Within r2SCAN+rVV10, a (-111)-oriented surface of triclinic C7H9Cl4Hg2NO [P-1, no. 2] (outermost layer H, subsurface H and H, from the bulk band edges) is found to have an E_vac − E_CBM of 3.6 eV.
A (010)-oriented surface of orthorhombic WCo3 [Pmmn, no. 59] (outermost layer a half-occupied layer of Co, subsurface WCo) was studied in DFT-r2SCAN, where its atom-projected moment m of the Co atoms closest to the surface equals 1.96 Bohr magnetons.
Mn on Zr's site in reidite (ZrSiO4) [I41/a] was studied in r2SCAN with HSE06 band edges, where its number of unpaired electrons in the +2 charge state equals 3, its number of unpaired electrons in the +1 charge state equals 4, its number of unpaired electrons in the 0 charge state equals 3, its number of unpaired electrons in the -1 charge state equals 4 and its number of unpaired electrons in the -2 charge state equals 5.
Within DFT-r2SCAN, a (011)-oriented surface of orthorhombic CuAlTeS [I212121, no. 24] (outermost layer S, subsurface Al, from the bulk band edges) is found to have an E_vac − E_CBM of 4.4 eV.
A neutral Va_{Fe} center in cubic Sc12Fe6Sn [Im-3, no. 204] (in the iron-rich limit) was studied in DFT-r2SCAN, where its E_form equals -0.2 eV.
Within DFT-r2SCAN, a (10-10)-oriented surface of hexagonal MoSn2 [P6222, no. 180] (outermost layer a half-occupied layer of Mo2Sn4, subsurface Sn) is found to have an outward shift δz of outer Mo atoms with respect to mid-slab of -0.19 angstrom.
A (100)-oriented surface of orthorhombic Bi2Ga4O9 [Pbam, no. 55] (outermost layer Bi, subsurface GaO, from the bulk band edges) was studied in DFT-HSE06, where its E_vac − E_VBM equals 6.0 eV.
Within DFT-HSE06, the Nb_{Hf}–Sc_{Hf} pair in monoclinic hafnium(IV) oxide [P21/c, no. 14] is found to have an E(0/+1) - E_VBM of 0.36 eV, an E_CBM - E(0/+1) of 5.33 eV, an E(-1/0) - E_VBM of 4.00 eV, an E_CBM - E(-1/0) of 1.69 eV, an E(-2/-1) - E_VBM of 4.73 eV and an E_CBM - E(-2/-1) of 0.95 eV.
Within DFT-r2SCAN, a (10-11)-oriented surface of rhombohedral CaZn3(CO3)4 [R32, no. 155] (outermost layer 2 O, subsurface Zn and, on the other side, outermost layer O, subsurface O and C) is found to have an average surface energy of the two slab faces of 0.48 J/m^2, a position of filled surface states above the valence band edge of 0.39 eV and an average isotropic surface stress (positive = tensile) of 2.1 N/m.
Within DFT-r2SCAN, a (11-1)-oriented surface of clinocervantite (antimony dioxide) (outermost layer O (out of SbO), subsurface Sb (out of SbO) and O, from the bulk band edges) is found to have an E_vac − E_VBM of 6.5 eV.
The random-alloy phase of V0.062Pb0.938O [P4/nmm, no. 129] was studied in r2SCAN+rVV10, where its ⟨dNN(Pb–O)⟩ equals 2.32 angstrom and its ⟨dNN(V–O)⟩ equals 1.98 angstrom.
Diffusion of the N_{C}-Va_{C} complex in 3C-carborundum (q = +1) was studied in DFT-HSE06 (remark: this method missed its lab check), where its migration energy for three-dimensional diffusion equals 4.04 eV.
In the lab, ZnS (phase not stated) shows an ionisation energy of 7.5 eV. Within DFT-HSE06, the (10-10) surface of ZnS [P3m1] (ending in Zn2S2 (out of Zn3S3) over Zn3S3, from the bulk band edges) is found to have an E_vac − E_VBM of 6.8 eV.
A (10-11)-oriented surface of hexagonal CsNiI3 [P63/mmc, no. 194] (outermost layer I (out of CsI), subsurface Ni, CsI and 2 I, from the bulk band edges) was studied in DFT-HSE06, where its E_vac − E_VBM equals 6.2 eV.
Within DD-RSH-CAM, a Zr_{Sc} center in orthorhombic Sc3GaTe6 [Cmc21, no. 36] (4a (0, 0.09, 0)) (remark: further charges may be stable) is found to have an E(0/+1) - E_VBM of 1.02 eV and an E_CBM - E(0/+1) of 0.03 eV.
The (101) surface of alpha-BaZr(PO4)2 [C2/m] (ending in O over O and 2 O, from the bulk band edges) was studied in DFT-HSE06, where its E_vac − E_CBM equals 2.4 eV.
A (111)-oriented surface of cubic Na11Li5Ba14N6 [F-43m, no. 216] (outermost layer Na, subsurface 3 Na) was studied in DFT-r2SCAN, where its E_vac − EF equals 2.5 eV.
monoclinic Mn2VSe3 [P21/m, no. 11] was studied in r2SCAN+rVV10, where its bulk interlayer spacing equals 5.99 angstrom and its minimum interatomic separation between neighbouring layers equals 3.77 angstrom.
A Sr_{Ag} center in orthorhombic AgNiSbS3 [P212121, no. 19] was studied in DFT-HSE06, where its E(0/+1) - E_VBM equals 1.33 eV and its E_CBM - E(0/+1) equals 0.39 eV.
Within DFT-HSE06, a (110)-oriented surface of orthorhombic Mg2SnGeN4 [Pmn21, no. 31] (outermost layer SnN, subsurface Mg, from the bulk band edges) is found to have an E_vac − E_CBM of 2.6 eV.
Within r2SCAN with HSE06 band edges, a Cl_{O} center in orthorhombic BaGeOF4 [Pbcm, no. 57] is found to have a zero-phonon transition energy for hole capture by the q = -1 defect of 4.34 eV, a structural relaxation energy after a defect of charge -1 captures a hole of 1.98 eV, an avg. phonon energy (h⁺ capture at q = -1) of 44 meV, a lower bound on the HR factor for hole capture at charge -1 of 44.5, a classical NMP hole-capture barrier (initial charge state -1) of 0.71 eV and a peak photon energy emitted if hole capture by the -1 charge state is radiative of 2.36 eV.
The (01-12) surface of SrGa2Sb2O7 [R32] (ending in half a plane of O over Sb, from the bulk band edges) was studied in DFT-r2SCAN, where its E_vac − E_CBM equals 2.7 eV.
Within DFT-HSE06, a (11-20)-oriented surface of rhombohedral Sr6Ni5O15 [R32, no. 155] (outermost layer 3 Sr, subsurface 3 O, from the bulk band edges) is found to have an E_vac − E_VBM of 4.6 eV.
Within r2SCAN with HSE06 band edges, Er on Zr's site in ZrW2O8 [P213] is found to have a FWHM at 300 K of the luminescence from electron capture by a centre of charge 0 of 0.79 eV.
Mg on Tm's site in CsTmZnTe3 [Cmcm] (in the growth that favours it most) was studied in r2SCAN+rVV10 with HSE06 band edges (remark: further charges may be stable), where its defect formation energy at mid-gap equals -0.18 eV.
Within DFT-r2SCAN, a neutral Va_{Sn} center in tetragonal ZrSnTe [P4/nmm, no. 129] (in the tin-rich limit) is found to have a formation energy of the unrelaxed defect of 1.49 eV and a Δμ_tot of 0.0 Bohr magnetons.
The (0001) surface of GdNiZn [P-62m] (ending in Ni2Zn3 over Gd3Ni) was studied in DFT-r2SCAN, where its E_vac − EF equals 4.0 eV.
The random-alloy phase of NbTiAlC [P63/mmc, no. 194] was studied in DFT-r2SCAN, where its heat of formation equals -0.7 eV/atom.
The Be_{Ga}–F_{i} pair in gallium mononitride was studied in DFT-HSE06 (remark: Be_Ga–F_i(+1) can rearrange into a lower defect; Be_Ga–F_i can rearrange into a lower defect), where its E(0/+1) - E_VBM equals 0.16 eV and its E_CBM - E(0/+1) equals 3.04 eV.
A (010)-oriented surface of orthorhombic YCuO3 [Pbcm, no. 57] (outermost layer YO2, subsurface Cu, from the bulk band edges) was studied in DFT-r2SCAN, where its E_vac − E_CBM equals 4.8 eV.
Within DFT-r2SCAN, Ti on In's site next to a vacancy of In in bixbyite In2O3 [Ia-3] (remark: the host may rearrange around Ti_In–v_In(+1)) is found to have a metastable E(0/+1) - E_VBM of 1.03 eV.
Within r2SCAN with HSE06 band edges, Li on Ca's site in Sr5CaAl2O8F2 [Fmm2] (in the growth that favours it most) (remark: further charges may be stable) is found to have a formation energy E_f of the defect with charge +1 for a Fermi level at the top of the valence band of 1.31 eV, a formation energy E_f of the defect with charge 0 for a Fermi level at the top of the valence band of 1.28 eV and a formation energy E_f of the defect with charge -1 for a Fermi level at the top of the valence band of 2.41 eV.